Simulation summary

Calculations on Zr2RuPtSb2 in I-42d with r2SCAN yield a band gap pressure coefficient of 9.6 meV/GPa, a theoretical change in band gap per unit volumetric strain of -1.43 eV, a theoretical direct band gap deformation potential ∂Eg,dir/∂ln V of -1.09 eV and a B of 149 GPa.